| Crystal | Symmetry | System | Functional | Result |
|---|---|---|---|---|
| AgCdBr3 | R3c | - | HSE06 | volume 28.2 Å³ per atom |
| potassium metagermanate | Cmc2<sub>1</sub> | - | r2SCAN+rVV10 | magnetic moment 0.00 μB per atom |
| Cs3SbBr6 | Fm-3m | element: Sb | r2SCAN, calibrated | isomer shift of ¹²¹Sb -9.90 mm/s |
| Na<sub>3</sub>C | P-3 | wavelength: 633, thickness: 10 | r2SCAN+rVV10, from the optical spectrum | plasma energy of the free electrons 4.90 eV |
| Ca2AlTaO6 | P21/c | temperature: 300, grain: 20 | Boltzmann equation in PBEsol | mean lattice thermal conductivity at 300 K by the Boltzmann equation in PBEsol 6.12 W/(m K); lattice thermal conductivity in its worst direction at 300 K by the Boltzmann equation in PBEsol 5.76 W/(m K); ratio of the best direction's lattice thermal conductivity to the worst's at 300 K by the Boltzmann equation in PBEsol 1.13; mean width of the phonons, as a share of their frequency, at 300 K by the Boltzmann equation in PBEsol 1.9 %; share of the lattice thermal conductivity that is tunnelling between modes at 300 K by the Boltzmann equation in PBEsol 10 %; mean lattice thermal conductivity in grains of 20 nm at 300 K by the Boltzmann equation in PBEsol 3.03 W/(m K) |
| Li<sub>2</sub>SiAs<sub>2</sub> | Fdd2 | - | r2SCAN | density 3.27 g/cm³; cohesive energy 3.21 eV/atom |
| ThPt2 | P6/mmm | - | PBE | formation energy -0.99 eV per atom |
| SrAgBi | P6<sub>3</sub>/mmc | - | r2SCAN+rVV10 | calculated band gap 0.00 eV |